tetragonal FeMg3Sc4 (P4/mmm, no. 123) by r2SCAN meta-GGA (remark: the magnetic order is undecided) → net spin moment 0.10 μB per atom